DFT results

Compound & Case & Functional & Remark & Result \\
\hline
ferroelectric Pca2_1 Hf$_{0.5}$Zr$_{0.5}$O$_2$(001) film sandwiched between Mo(110) electrodes under short-circuit conditions & 8 cation planes thick, ordered alloy, bcc Mo strained to fit the film, abrupt single-domain model, polarization counted from cubic fluorite, with Al in place of all the outermost cations and 1/2 O removed for each outermost cation at its top interface, at the top electrode & TASK on r2SCAN+rVV10 geometries & the same calculation in r2SCAN+rVV10 missed its lab check; includes any change in the interface's bonding & change in the electron barrier on polarization switching (pointing away from the electrode minus toward it) 1.91 eV \\
short-circuited SrRuO$_3$/BaTiO$_3$/SrRuO$_3$ (001) capacitor with a tetragonal P4mm film and RuO$_2$-terminated electrodes & 17 cation planes thick, ending in BaO, cubic perovskite SrRuO3 strained to fit the film, abrupt single-domain model, with Pb in place of all the outermost cations at its top interface, at the top electrode & PBEsol on r2SCAN+rVV10 geometries & the same calculation in r2SCAN+rVV10 missed its lab check; sensitive to spin; a band edge may be pinned at the Fermi level; a band edge is near the Fermi level in r2SCAN+rVV10, so carriers may spill into the film; includes any change in the interface's bonding & change in the electron barrier on polarization switching (pointing away from the electrode minus toward it) 0.53 eV \\
(0001)-oriented wurtzite Al$_{0.67}$Sc$_{0.33}$N between shorted (111)-oriented aluminum electrodes & 8 cation planes thick, ordered alloy with zigzag chains of the rarer cation, fcc Al strained to fit the film, abrupt single-domain model, with 1/3 N removed and 1/3 O added for each outermost cation at its top interface, at the bottom electrode & TASK on r2SCAN+rVV10 geometries & the same calculation in r2SCAN+rVV10 missed its lab check; an electrode reconstructed; includes any change in the interface's bonding & change in the electron barrier on polarization switching (pointing away from the electrode minus toward it) -0.25 eV \\
short-circuited Pt(001)/KNbO$_3$(001)/Pt(001) capacitor with a tetragonal P4mm film & 17 cation planes thick, ending in KO, fcc Pt strained to fit the film, abrupt single-domain model & PBEsol on r2SCAN+rVV10 geometries & the same calculation in r2SCAN+rVV10 missed its lab check; a band edge may be pinned at the Fermi level; includes any change in the interface's bonding & change in the electron barrier on polarization switching (pointing away from the electrode minus toward it) 0.76 eV \\
ferroelectric Pca2_1 Hf$_{0.5}$Zr$_{0.5}$O$_2$(111) film sandwiched between Ti(0001) electrodes under short-circuit conditions & 6 cation planes thick, ordered alloy, hcp Ti strained to fit the film, abrupt single-domain model, polarization counted from cubic fluorite & spin-polarized r2SCAN+rVV10 on geometries relaxed without spin & the same calculation in r2SCAN+rVV10 missed its lab check; the electrode is strained by up to 7.9%; an electrode reconstructed; includes any change in the interface's bonding & change in the electron barrier on polarization switching (pointing away from the electrode minus toward it) -0.15 eV \\
short-circuited SrRuO$_3$/PbZr$_{0.5}$Ti$_{0.5}$O$_3$/SrRuO$_3$ (001) capacitor with a tetragonal P4mm film and SrO-terminated electrodes & 17 cation planes thick, ending in (Zr,Ti)O2, ordered alloy, cubic perovskite SrRuO3 strained to fit the film, abrupt single-domain model & PBEsol on r2SCAN+rVV10 geometries & the same calculation in r2SCAN+rVV10 missed its lab check; sensitive to spin; a band edge is near the Fermi level in r2SCAN+rVV10, so carriers may spill into the film; includes any change in the interface's bonding & change in the electron barrier on polarization switching (pointing away from the electrode minus toward it) 1.82 eV \\
ferroelectric Pca2_1 Hf$_{0.5}$Zr$_{0.5}$O$_2$(001) film sandwiched between W(110) electrodes under short-circuit conditions & 8 cation planes thick, ordered alloy, bcc W strained to fit the film, abrupt single-domain model, polarization counted from cubic fluorite, with 1/6 O removed for each outermost cation at its top interface, at the bottom electrode & TASK on r2SCAN+rVV10 geometries & the same calculation in r2SCAN+rVV10 missed its lab check; includes any change in the interface's bonding & change in the electron barrier on polarization switching (pointing away from the electrode minus toward it) -0.33 eV \\
a shorted capacitor of polar (Pca21) Hf0.5Zr0.5O2 (001) between V(110) electrodes & 8 cation planes thick, ordered alloy, bcc V strained to fit the film, abrupt single-domain model, polarization counted from cubic fluorite & LDA on r2SCAN+rVV10 geometries & the same calculation in r2SCAN+rVV10 missed its lab check; includes any change in the interface's bonding & change in the electron barrier on polarization switching (pointing away from the electrode minus toward it) 0.40 eV \\
TiB$_2$(0001)/w-GaN(0001)/TiB$_2$(0001) junction in short circuit with Ti termination of both electrodes & 8 cation planes thick, AlB2-type TiB2 strained to fit the film, abrupt single-domain model & r2SCAN+rVV10 & this method missed its lab check; the electrode is strained by up to 5.2%; carriers spilled into the film in r2SCAN+rVV10, so barriers and fields reflect a pinned band edge, not the interface; includes any change in the interface's bonding & change in the electron barrier on polarization switching (pointing away from the electrode minus toward it) -1.08 eV; change in the electron barrier on polarization switching (pointing away from the electrode minus toward it, scaled to a thick film) -1.03 eV; effective screening length -0.034 Å \\
TiN/Al$_{0.67}$Sc$_{0.33}$N/TiN stack in short circuit ((0001)-oriented wurtzite film, Ti-terminated (111) electrodes) & 8 cation planes thick, ordered alloy with zigzag chains of the rarer cation, rock-salt TiN strained to fit the film, single domain, with 1/3 N added for each outermost cation at its top interface, at the bottom electrode & PBEsol with a finer k-mesh on r2SCAN+rVV10 geometries & the same calculation in r2SCAN+rVV10 missed its lab check; the electrode is strained by up to 5.6%; an interface reacted; carriers spilled into the film in r2SCAN+rVV10, so barriers and fields reflect a pinned band edge, not the interface; includes any change in the interface's bonding & change in the electron barrier on polarization switching (pointing away from the electrode minus toward it) -1.09 eV \\
a shorted capacitor of polar (Pca21) Hf0.5Zr0.5O2 (001) between Ru(0001) electrodes & 8 cation planes thick, ordered alloy, hcp Ru strained to fit the film, abrupt single-domain model, polarization counted from cubic fluorite & TASK on r2SCAN+rVV10 geometries & the same calculation in r2SCAN+rVV10 missed its lab check; the electrode is strained by up to 5.9%; includes any change in the interface's bonding & change in the electron barrier on polarization switching (pointing away from the electrode minus toward it) -0.27 eV \\
short-circuited Pt(001)/BaTiO$_3$(001)/Pt(001) capacitor with a tetragonal P4mm film & 13 cation planes thick, ending in BaO, fcc Pt strained to fit the film, abrupt single-domain model & PBEsol with a finer k-mesh on r2SCAN+rVV10 geometries & the same calculation in r2SCAN+rVV10 missed its lab check; includes any change in the interface's bonding & change in the electron barrier on polarization switching (pointing away from the electrode minus toward it) -0.41 eV \\
short-circuited Pt(001)/PbTiO$_3$(001)/Pt(001) capacitor with a tetragonal P4mm film & 17 cation planes thick, ending in TiO2, fcc Pt strained to fit the film, abrupt single-domain model & RPBE on r2SCAN+rVV10 geometries & the same calculation in r2SCAN+rVV10 missed its lab check; a band edge may be pinned at the Fermi level; includes any change in the interface's bonding & change in the electron barrier on polarization switching (pointing away from the electrode minus toward it) 0.48 eV \\
polar o-phase (Pca21) HfO$_2$(001) capacitor with VO$_2$-terminated SrVO$_3$(001) top and bottom electrodes shorted together & 8 cation planes thick, cubic perovskite SrVO3 strained to fit the film, abrupt single-domain model, polarization counted from cubic fluorite & RPBE on r2SCAN+rVV10 geometries & the same calculation in r2SCAN+rVV10 missed its lab check; the electrode is strained by up to 7.2%; an electrode reconstructed; sensitive to spin; includes any change in the interface's bonding & change in the electron barrier on polarization switching (pointing away from the electrode minus toward it) -0.58 eV \\
(0001)-oriented wurtzite Al$_{0.67}$Sc$_{0.33}$N between shorted (111)-oriented platinum electrodes & 8 cation planes thick, ordered alloy with zigzag chains of the rarer cation, at +1% biaxial strain, fcc Pt strained to fit the film, abrupt single-domain model & RPBE on r2SCAN+rVV10 geometries & the same calculation in r2SCAN+rVV10 missed its lab check; includes any change in the interface's bonding & change in the electron barrier on polarization switching (pointing away from the electrode minus toward it) -0.19 eV \\
short-circuited TiN(111)/Hf$_{0.5}$Zr$_{0.5}$O$_2$(001)/TiN(111) capacitor with a polar Pca2_1 film and Ti-terminated electrodes & 8 cation planes thick, ordered alloy, rock-salt TiN strained to fit the film, abrupt single-domain model, polarization counted from cubic fluorite, with 1 O removed for each outermost cation at its top interface, at the top electrode & PBEsol with a finer k-mesh on r2SCAN+rVV10 geometries & the same calculation in r2SCAN+rVV10 missed its lab check; a band edge is near the Fermi level in r2SCAN+rVV10, so carriers may spill into the film; includes any change in the interface's bonding & change in the electron barrier on polarization switching (pointing away from the electrode minus toward it) 0.71 eV \\
shorted capacitor of polar (Pca21) Hf0.5Zr0.5O2 (001) on Ti-ended TiN(111) and under W(110) & 8 cation planes thick, ordered alloy, rock-salt TiN and bcc W strained to fit the film, abrupt single-domain model, polarization counted from cubic fluorite, at the top electrode & TASK on r2SCAN+rVV10 geometries & the same calculation in r2SCAN+rVV10 missed its lab check; includes any change in the interface's bonding & change in the electron barrier on polarization switching (pointing away from the electrode minus toward it) -0.62 eV \\
(001)-oriented ferroelectric PbTiO$_3$ film (P4mm) sandwiched between short-circuited cobalt-terminated CoAl(001) electrodes & 17 cation planes thick, ending in PbO, CsCl-type CoAl strained to fit the film, abrupt single-domain model & spin-polarized r2SCAN+rVV10 on geometries relaxed without spin & the same calculation in r2SCAN+rVV10 missed its lab check; sensitive to spin; carriers spilled into the film in r2SCAN+rVV10, so barriers and fields reflect a pinned band edge, not the interface; includes any change in the interface's bonding & change in the electron barrier on polarization switching (pointing away from the electrode minus toward it) 0.38 eV \\
(0001)-oriented wurtzite Al$_{0.75}$Sc$_{0.25}$N between shorted (111)-oriented chromium electrodes & 8 cation planes thick, ordered alloy with zigzag chains of the rarer cation, bcc Cr strained to fit the film, abrupt single-domain model & spin-polarized r2SCAN+rVV10 on geometries relaxed without spin & the same calculation in r2SCAN+rVV10 missed its lab check; the electrode is strained by up to 7.1%; an electrode reconstructed; sensitive to spin; includes any change in the interface's bonding & change in the electron barrier on polarization switching (pointing away from the electrode minus toward it) 0.02 eV \\
a shorted capacitor of tetragonal (P4mm) KNbO3 (001) between Al(001) electrodes & 16 cation planes thick, ending in NbO2 below and KO above, fcc Al strained to fit the film, abrupt single-domain model, at the bottom electrode & TASK on r2SCAN+rVV10 geometries & the same calculation in r2SCAN+rVV10 missed its lab check; an electrode reconstructed; sensitive to the k-mesh; carriers spilled into the film in r2SCAN+rVV10, so barriers and fields reflect a pinned band edge, not the interface; includes any change in the interface's bonding & change in the electron barrier on polarization switching (pointing away from the electrode minus toward it) 0.07 eV \\
a shorted capacitor of wurtzite AlN (0001) between Mo(110) electrodes & 6 cation planes thick, bcc Mo strained to fit the film, abrupt single-domain model & PBEsol on r2SCAN+rVV10 geometries & the same calculation in r2SCAN+rVV10 missed its lab check; the film is so thin that its interfaces distort its middle; includes any change in the interface's bonding & change in the electron barrier on polarization switching (pointing away from the electrode minus toward it) -0.61 eV \\
TiN/AlN/TiN stack in short circuit ((0001)-oriented wurtzite film, Ti-terminated (111) electrodes) & 10 cation planes thick, rock-salt TiN strained to fit the film, abrupt single-domain model & PBEsol on r2SCAN+rVV10 geometries & the same calculation in r2SCAN+rVV10 missed its lab check; sensitive to spin; includes any change in the interface's bonding & change in the electron barrier on polarization switching (pointing away from the electrode minus toward it) -0.31 eV \\
(0001)-oriented wurtzite Al$_{0.67}$Sc$_{0.33}$N between shorted (110)-oriented tungsten electrodes & 8 cation planes thick, ordered alloy with zigzag chains of the rarer cation, bcc W strained to fit the film, abrupt single-domain model & RPBE on r2SCAN+rVV10 geometries & the same calculation in r2SCAN+rVV10 missed its lab check; includes any change in the interface's bonding & change in the electron barrier on polarization switching (pointing away from the electrode minus toward it) -0.49 eV \\
shorted Hf$_{0.5}$Zr$_{0.5}$O$_2$-based FeCAP (Pca21 phase, (001) orientation) with CoSi$_2$(001) electrodes terminated by silicon & 12 cation planes thick, ordered alloy, fluorite-type CoSi2 strained to fit the film, abrupt single-domain model, polarization counted from cubic fluorite & r2SCAN+rVV10 & this method missed its lab check; the electrode is strained by up to 5.1%; includes any change in the interface's bonding & change in the electron barrier on polarization switching (pointing away from the electrode minus toward it) 0.03 eV; change in the electron barrier on polarization switching (pointing away from the electrode minus toward it, scaled to a thick film) 0.03 eV; effective screening length 0.002 Å \\
MoN(0001)/w-GaN(0001)/MoN(0001) junction in short circuit with N termination of both electrodes & 8 cation planes thick, NiAs-type MoN strained to fit the film, abrupt single-domain model & RPBE on r2SCAN+rVV10 geometries & the same calculation in r2SCAN+rVV10 missed its lab check; an electrode reconstructed; carriers spilled into the film in r2SCAN+rVV10, so barriers and fields reflect a pinned band edge, not the interface; includes any change in the interface's bonding & change in the electron barrier on polarization switching (pointing away from the electrode minus toward it) -2.21 eV \\
a shorted capacitor of tetragonal (P4mm) PbTiO3 (001) between Rh(001) electrodes & 17 cation planes thick, ending in PbO, fcc Rh strained to fit the film, abrupt single-domain model & spin-polarized r2SCAN+rVV10 on geometries relaxed without spin & the same calculation in r2SCAN+rVV10 missed its lab check; includes any change in the interface's bonding & change in the electron barrier on polarization switching (pointing away from the electrode minus toward it) 0.22 eV \\
(0001)-oriented wurtzite AlN between shorted (110)-oriented tungsten electrodes & 10 cation planes thick, bcc W strained to fit the film, abrupt single-domain model & PBEsol with a finer k-mesh on r2SCAN+rVV10 geometries & the same calculation in r2SCAN+rVV10 missed its lab check; includes any change in the interface's bonding & change in the electron barrier on polarization switching (pointing away from the electrode minus toward it) -0.75 eV \\
ferroelectric Pca2_1 HfO$_2$(001) film sandwiched between Al(111) electrodes under short-circuit conditions & 8 cation planes thick, fcc Al strained to fit the film, abrupt single-domain model, polarization counted from cubic fluorite & PBEsol on r2SCAN+rVV10 geometries & the same calculation in r2SCAN+rVV10 missed its lab check; the electrode is strained by up to 7.3%; includes any change in the interface's bonding & change in the electron barrier on polarization switching (pointing away from the electrode minus toward it) -0.04 eV \\
(0001)-oriented wurtzite Al$_{0.67}$Sc$_{0.33}$N between shorted (110)-oriented iridium electrodes & 8 cation planes thick, ordered alloy with zigzag chains of the rarer cation, fcc Ir strained to fit the film, abrupt single-domain model & RPBE on r2SCAN+rVV10 geometries & the same calculation in r2SCAN+rVV10 missed its lab check; includes any change in the interface's bonding & change in the electron barrier on polarization switching (pointing away from the electrode minus toward it) 0.60 eV \\
a shorted capacitor of polar (Pca21) Hf0.5Zr0.5O2 (111) between Mo-ended MoN(0001) electrodes & 6 cation planes thick, ordered alloy, NiAs-type MoN strained to fit the film, abrupt single-domain model, polarization counted from cubic fluorite & PBEsol on r2SCAN+rVV10 geometries & the same calculation in r2SCAN+rVV10 missed its lab check; the electrode is strained by up to 5.4%; includes any change in the interface's bonding & change in the electron barrier on polarization switching (pointing away from the electrode minus toward it) 0.24 eV \\
short-circuited MoN(0001)/ZrO$_2$(111)/MoN(0001) capacitor with a polar Pca2_1 film and N-terminated electrodes & 6 cation planes thick, NiAs-type MoN strained to fit the film, abrupt single-domain model, polarization counted from cubic fluorite & PBEsol on r2SCAN+rVV10 geometries & the same calculation in r2SCAN+rVV10 missed its lab check; an electrode reconstructed; includes any change in the interface's bonding & change in the electron barrier on polarization switching (pointing away from the electrode minus toward it) 0.25 eV \\
(0001)-oriented wurtzite AlN between shorted (001)-oriented copper electrodes & 8 cation planes thick, fcc Cu strained to fit the film, abrupt single-domain model & PBEsol on r2SCAN+rVV10 geometries & the same calculation in r2SCAN+rVV10 missed its lab check; the electrode is strained by up to 6.4%; includes any change in the interface's bonding & change in the electron barrier on polarization switching (pointing away from the electrode minus toward it) 0.81 eV \\